DFT results

Task: estimate the HISS result for an O vacancy with added H near the interface of monoclinic HfO2(001) on amorphous SiO2 (0.7 Å into the monoclinic HfO2 from interface 1) (remark: one site in one model; shallow levels aren't counted; the passivant doesn't stay bonded at the defect; includes a wider rearrangement of the stack; its rebonding leaves an atom further out short of a bond; its depth differs with its charge).
Answer: favored charge state at EF = EV of monoclinic HfO2 3 e and defect charge state favoured when the Fermi level sits at the conduction-band minimum of m-HfO2 -1 e